Calculated properties

Compound	Space group	System	Method	Remark	Specific surface energy [J m-2]
Y5Bi4Se	I4/m	(100) surface, 14.5 Å film	vdW-DF-cx	doubtful: it includes the strain energy of another functional's geometry	1.0
Mn2WSi(110) surface	#225	thickness t = 10.1 Å	WC	doubtful: it includes the strain energy of another functional's geometry	3.0
Sn6Ni4Ca(001) surface	#121	thickness t = 9.4 Å	DFT-PBEsol	-	0.7
Ag8Sc(110) surface	#139	thickness t = 12.2 Å	PET-OMat-S (machine-learned potential)	-	0.7